Calculated properties

We ran optB88-vdW on BaCuFS [P4/nmm] and found that its formation energy is -2.2 eV per atom. We ran DFT-r2SCAN on AuTeI [P21/c] and found that its formation energy is -0.1 eV per atom.